Simulation summary

With DFT (r2SCAN), we obtain for a V_O–SH complex near the a-SiO2/a-InGaZnO4 interface (model 2) (depth in a-InGaZnO4 = 0.5 Å, relative to interface 1) (remark: one site in one model; shallow levels aren't counted; the passivant doesn't stay bonded at the defect) a Fermi-level-independent charge state in the band gap of amorphous InGaZnO4 of 1 e.
Calculations on Ga-on-Al substitutional defect near the amorphous Al2O3/amorphous InGaZnO4 heterointerface (a-Al2O3 side, 5.1 Å from interface 1, site with 5 O nearest neighbors) with HISS (remark: one site in one model; shallow levels aren't counted) yield a Fermi-level-independent charge state in the band gap of amorphous InGaZnO4 of 0.00 e.
Calculations on O vacancy with added F near the amorphous HfO2/amorphous InGaZnO4 interface (depth in a-HfO2 = 5.7 Å, relative to interface 1) with DFT (r2SCAN) (remark: one site in one model; shallow levels aren't counted) yield a Fermi-level-independent charge state in the band gap of amorphous InGaZnO4 of 1 e.